{"formula": "clean (111) surface of platinum", "case": "reaction Ru(acac)3 → C15H20O6Ru* + H* (by C-H scission; Ru(acac)3 = tris(acetylacetonato)ruthenium), cell footprint 1.67 nm²", "xc": "r2SCAN+rVV10", "Bader charge of the reacting Pt atom at the transition state [e]": 0.01, "Bader charge of the reacting C atom at the transition state [e]": -0.11, "Bader charge of the reacting H atom at the transition state [e]": 0.11}